{"formula": "amorphous In-Zn oxide (In:Zn = 1:1)", "case": "In atom (bonded to 6 O; 3.80 Å from the defect) at an O vacancy (charge 0; the missing O was bonded to 2 In and 2 Zn; nearest metals In at 1.7 Å, In at 2.0 Å, Zn at 2.1 Å, Zn at 2.5 Å and In at 3.6 Å)", "xc": "HSE06 on r2SCAN geometries", "remark": "such values missed their lab check, which had only other elements; a learned potential made the glass", "quadrupole coupling C_Q of ¹¹⁵In [MHz]": -199}
{"formula": "indium zinc oxide (amorphous, 5 In per 1 Zn)", "case": "In atom (bonded to 5 O at 2.07 to 2.20 Å), pristine, quenched model 4", "xc": "HSE06 on r2SCAN geometries", "remark": "such values missed their lab check, which had only other elements; a learned potential made the glass", "quadrupole coupling C_Q of ¹¹⁵In [MHz]": -139}
{"formula": "amorphous indium gallium zinc oxide with an atomic ratio of In:Ga:Zn = 5:1:6", "case": "In atom (bonded to 5 O; 2.61 Å from the defect) at interstitial H (charge +1; as a hydroxyl; nearest metals Zn at 2.2 Å, In at 2.5 Å, Zn at 2.5 Å, In at 2.5 Å and In at 2.6 Å)", "xc": "r2SCAN", "remark": "such values missed their lab check, which had only other elements; a learned potential made the glass; the sign means little, as η is near 1", "quadrupole coupling C_Q of ¹¹⁵In [MHz]": -178, "field-gradient asymmetry η": 0.91}
{"formula": "low-density non-crystalline InGaZnO4 (mass density 5.53 g/cm³)", "case": "In atom (bonded to 5 O; 3.81 Å from the defect) at an O vacancy (charge 0; the missing O was bonded to 2 In and 2 Ga; nearest metals Ga at 1.8 Å, In at 1.9 Å, Ga at 2.4 Å, In at 2.6 Å and Ga at 3.4 Å)", "xc": "r2SCAN", "remark": "such values missed their lab check, which had only other elements; a learned potential made the glass", "quadrupole coupling C_Q of ¹¹⁵In [MHz]": -223, "field-gradient asymmetry η": 0.56}
{"formula": "amorphous In-Ga oxide (In:Ga = 2:1)", "case": "In atom (bonded to 6 O at 2.14 to 2.46 Å), defect-free, quenched sample 6", "xc": "r2SCAN", "remark": "such values missed their lab check, which had only other elements; a learned potential made the glass", "quadrupole coupling C_Q of ¹¹⁵In [MHz]": -180, "field-gradient asymmetry η": 0.50}
{"formula": "amorphous In2O3", "case": "In atom (neighbours O at 2.15, 2.18, 2.24 and 2.25 Å; H at 1.74 Å; nearest metal In at 3.18 Å; 1.74 Å from the defect) at two interstitial H from a split H2 (charge 0; as one H on metal and a hydroxyl; the metals nearest to either H are In at 1.7 Å, In at 2.7 Å, In at 2.8 Å, In at 2.9 Å and In at 3.2 Å)", "xc": "r2SCAN", "remark": "such values missed their lab check, which had only other elements; a learned potential made the glass; includes a lasting rearrangement of the glass", "quadrupole coupling C_Q of ¹¹⁵In [MHz]": -388, "field-gradient asymmetry η": 0.58}
{"formula": "amorphous indium gallium zinc oxide with an atomic ratio of In:Ga:Zn = 2:1:1", "case": "In atom (bonded to 4 O; 3.14 Å from the defect) at interstitial H (charge -1; as a hydroxyl; nearest metals Zn at 2.6 Å, In at 2.7 Å, In at 3.0 Å, In at 3.1 Å and In at 3.1 Å)", "xc": "LAK on r2SCAN geometries", "remark": "such values missed their lab check, which had only other elements; a learned potential made the glass; metals trap two of the electrons, and in HSE06 such forms are almost never as stable as charge +1; includes a lasting rearrangement of the glass", "quadrupole coupling C_Q of ¹¹⁵In [MHz]": 256}
{"formula": "amorphous In-Ga-Zn oxide (In:Ga:Zn = 2:1:3)", "case": "In atom (bonded to 6 O; 3.93 Å from the defect) at interstitial H (charge -1; as H on metal; nearest metals Zn at 1.7 Å, In at 1.9 Å, Zn at 2.9 Å, Zn at 3.4 Å and Ga at 3.5 Å)", "xc": "HSE06 on r2SCAN geometries", "remark": "such values missed their lab check, which had only other elements; a learned potential made the glass; usually not the lowest form at this charge; includes a lasting rearrangement of the glass", "quadrupole coupling C_Q of ¹¹⁵In [MHz]": 209}
{"formula": "indium zinc oxide (amorphous, 2 In per 1 Zn)", "case": "In atom (bonded to 5 O; 3.59 Å from the defect) at an O vacancy (charge +2; the missing O was bonded to 3 In and 1 Zn; nearest metals In at 2.3 Å, In at 2.5 Å, In at 2.6 Å, In at 2.8 Å and Zn at 2.9 Å)", "xc": "r2SCAN", "remark": "such values missed their lab check, which had only other elements; a learned potential made the glass; includes a lasting rearrangement of the glass; the sign means little, as η is near 1", "quadrupole coupling C_Q of ¹¹⁵In [MHz]": 162, "field-gradient asymmetry η": 0.94}
{"formula": "indium zinc oxide (amorphous, 1 In per 2 Zn)", "case": "In atom (bonded to 5 O; to 6 O without the defect; 2.23 Å from the defect) at an O vacancy (charge +2; the missing O was bonded to 2 In and 2 Zn; nearest metals Zn at 1.7 Å, In at 2.2 Å, In at 2.3 Å, Zn at 2.9 Å and Zn at 3.2 Å)", "xc": "LAK on r2SCAN geometries", "remark": "such values missed their lab check, which had only other elements; a learned potential made the glass", "quadrupole coupling C_Q of ¹¹⁵In [MHz]": 216}
{"formula": "amorphous indium gallium zinc oxide with an atomic ratio of In:Ga:Zn = 10:1:1", "case": "In atom (bonded to 6 O at 2.13 to 2.23 Å), pristine, quenched model 6", "xc": "HSE06 on r2SCAN geometries", "remark": "such values missed their lab check, which had only other elements; a learned potential made the glass; the sign means little, as η is near 1", "quadrupole coupling C_Q of ¹¹⁵In [MHz]": 98}
{"formula": "amorphous indium gallium zinc oxide with an atomic ratio of In:Ga:Zn = 2:1:2", "case": "In atom (bonded to 5 O at 2.05 to 2.29 Å), pristine, quenched model 5", "xc": "r2SCAN", "remark": "such values missed their lab check, which had only other elements; a learned potential made the glass", "quadrupole coupling C_Q of ¹¹⁵In [MHz]": 225, "field-gradient asymmetry η": 0.17}